1. Zr2RuIn8 [P4/mmm]: DFT-r2SCAN net magnetization 0.00 Bohr magnetons per atom
2. iron nickel germanide Fe3Ni3Ge2 [R3m]: DFT-r2SCAN (remark: the magnetic order is undecided) net magnetization 0.00 Bohr magnetons per atom
3. LiSmSn2 intermetallic [Cmcm]: DFT-PBEsol f-electron excitation energy to the unoccupied bands in the Hubbard-I approximation 6.3 eV
4. Rb2InH2(BH4) [P2_1/m]: r2SCANh enthalpy of formation -0.34 eV/atom
5. TiFe3 intermetallic [Pm-3m]: DFT-r2SCAN D_calc 7.09 g/cm^3, decomposition energy ΔEd (compound minus competing phases) 163 meV per atom, cohesive energy 4.67 eV/atom, total DOS at the Fermi energy 0.97 per eV per atom
6. CaAl2Si2-type BaMg2As2: G0W0 from r2SCAN (with r2SCAN's spin-orbit coupling added) calculated G0W0+SOC direct band gap 2.51 eV, calculated minimum direct gap minus fundamental gap from G0W0 with spin-orbit coupling 0.53 eV
7. CeZnAsN [R-3m]: DFT-HSE06 calculated minimum direct energy gap 0.91 eV
8. MgFe3C [R-3m]: DFT-r2SCAN V/N 11.9 Å³/atom
9. lanthanum nickel oxide LaNiO3 [C2/m]: r2SCAN+rVV10 D_calc 6.83 g/cm^3, decomposition energy ΔEd (compound minus competing phases) 386 meV per atom, cohesive energy 5.71 eV/atom; vs lab value: LaNiO3 (rhombohedral, R-3c): density = 7.219 g/cm³
10. calcium lanthanum hydride CaLaH5 [P4/mmm]: DFT-HSE06 calculated minimum direct energy gap 2.69 eV
11. GaSbCl6 [Cc]: r2SCAN+rVV10 D_calc 2.54 g/cm^3, decomposition energy ΔEd (compound minus competing phases) 58 meV per atom, cohesive energy 2.89 eV/atom
12. ZrNF [P2_1/c]: r2SCANh V/N 12.6 Å³/atom